First-principles data

| compound | space group | method | result |
|---|---|---|---|
| Ac2(CN2)NCl | #65 | r²SCAN | mean net atomic charge of Ac from Bader analysis 2.13 e; mean net atomic charge of C from Bader analysis 1.74 e; mean net atomic charge of N from Bader analysis -1.72 e; mean net atomic charge of Cl from Bader analysis -0.83 e |
| Cs4NpBr7 | #12 | r2SCAN+U | mean net atomic charge of Cs from Bader analysis 0.86 e; mean net atomic charge of Np from Bader analysis 1.97 e; mean net atomic charge of Br from Bader analysis -0.77 e |